Simulation summary

HSE06 hybrid DFT predicts that rhombohedral BaThP2 (No. 166) has a ΔH_f of -1.54 eV per atom.
r2SCAN meta-GGA predicts that tetragonal Ba3Ta5O15 (No. 127) has a ΔH_f of -3.27 eV per atom.
r2SCAN meta-GGA predicts that orthorhombic CuBS2 (No. 26) has a ΔH_f of -0.40 eV per atom.
r2SCAN meta-GGA gives rhombohedral ScMgZrNb2Al5 (No. 166) a ΔH_f of -0.40 eV per atom.
r²SCAN+rVV10 predicts that rhombohedral Sr3Pt2Sb2HI (No. 160) has a ΔH_f of -1.16 eV per atom.
HSE06 hybrid DFT gives cubic RbAgGeF6 (No. 216) a ΔH_f of -2.42 eV per atom.
r2SCAN meta-GGA gives rhombohedral Nb3Sn2C2 (No. 166) a ΔH_f of -0.39 eV per atom.
r2SCAN meta-GGA predicts that tetragonal TiCuGe (No. 139) has a ΔH_f of -0.48 eV per atom.